DFT results

With r²SCAN ΔSCF on r²SCAN+rVV10 geometries, we obtain for a surface Ir atom (bonded to 9 Ir, and to N of the adsorbate; 0.1 Å above the adsorbate-free surface's top heavy atom; one of 2 alike) beside the adsorbed product of the step Hf(NMe2)4 → Hf(NMe2)3* + NMe2* on bare Ir(111) (coverage 0.98 per nm²) (remark: its lab check passed, but had no case like this; the product may have lower forms) an Ir 4f7/2 binding energy (referenced to the Fermi level, calibrated to one measured line) of 60.53 eV, a ΔBE(Ir 4f7/2) vs. the substrate peak of -0.28 eV, an Ir 4f7/2 CLS in the initial-state approximation, relative to the substrate peak of -0.34 eV and a final-state (screening) contribution to the Ir 4f7/2 binding energy shift from the substrate line of 0.06 eV.